{"formula": "InGaSSe", "sg": "P6₃mc", "xc": "rVV10", "mean atomic volume [Å3/atom]": 26.5}
{"formula": "barium phosphide BaP₃", "sg": "P2₁/c", "xc": "DFT-PBEsol", "mean atomic volume [Å3/atom]": 24.2}
{"formula": "intermetallic PtAu₅", "sg": "Cmmm", "case": "-2.4% biaxial strain in the (100) plane", "xc": "r2SCAN+SOC", "mean atomic volume [Å3/atom]": 16.8}
{"formula": "barium hafnium arsenide BaHf₂As₂", "sg": "I4/mmm", "xc": "OFR2", "formation enthalpy [eV per atom]": -0.91}
{"formula": "hafnium tin oxide HfSnO₄", "sg": "I4₁/amd", "xc": "MACE-MPA-0+D3(BJ) (machine-learned potential)", "formation enthalpy [eV per atom]": -2.57}
{"formula": "intermetallic RhNiZn₂", "sg": "I4/mmm", "xc": "DFT-r2SCAN", "density of electronic states g(E) within roughly 0.4 eV on either side of the Fermi level [states/eV per atom]": 0.386}
{"formula": "Cd5OS4", "sg": "I-4m2", "xc": "PET-OMAD-S (machine-learned potential)", "frequency of the lowest Γ-point optical mode (negative values denote imaginary frequencies) [1/cm]": 35.68, "direction-averaged lattice contribution to the thermal conductivity at 300 K [W/m-K]": 6.250, "phonon thermal conductivity perpendicular to the c-axis at 300 K [W/m-K]": 7.287, "orientation-averaged phonon thermal conductivity at 300 K for isotopically pure material [W/m-K]": 6.429}
{"formula": "intermetallic SrYZn₂Ga₂", "sg": "P3̄m1", "xc": "HISS", "density of electronic states g(E) within roughly 0.2 eV on either side of the Fermi level [states/eV per atom]": 0.320}
{"formula": "barium metasilicate (BaSiO₃)", "sg": "R3̄m", "case": "-1.5% uniaxial strain along [1-100]", "xc": "AM05", "calculated minimum vertical band gap [eV]": 3.845}
{"formula": "ZrZnGa2", "sg": "P4/mmm", "xc": "DFT-HSE06", "formation enthalpy [eV per atom]": -0.55}
{"formula": "intermetallic Mg₂HfZr₇Zn₂", "sg": "I4mm", "case": "+1% uniaxial strain along [001]", "xc": "DFT-HSE06", "calculated energy gap [eV]": 0.00}
{"formula": "Mo₃SSe₂Te₃", "sg": "P3m1", "xc": "rVV10", "calculated density [g/cm^3]": 6.796, "mean nearest-neighbor separation [Å]": 2.620, "lattice parameter a [Å]": 3.436, "cell parameter along the c axis [Å]": 20.57, "mean bond length between the Mo site and its 6 nearest neighbours [Å]": 2.665}